First-principles data

Cu2Co (space group No. 10), (001)-oriented surface, 12.3 Å thick by r²SCAN → surface energy γ 1.92 J/m^2
Ga2Ni5Pt2 (space group No. 12), (100)-oriented surface, 10.5 Å thick by WC (remark: doubtful: it includes the strain energy of another functional's geometry) → surface energy γ 2.53 J/m^2